Computed values

1. 4H-silicon carbide, substitutional Sr impurity at the C site, on the 2a site with 4 Si neighbours at a mean 1.89 Å, in the growth that favours it most, with chemical potentials relative to the elements of -0.88 eV for Sr and -0.41 eV for C: r2SCAN with HSE06 band edges (remark: a lower state may be missing; not converged with the cell's size; not checked against measurements) ΔE<sub>f</sub>(q = +2) with the Fermi energy at the VBM 8.16 eV, ΔE<sub>f</sub>(q = +1) with the Fermi energy at the VBM 10.18 eV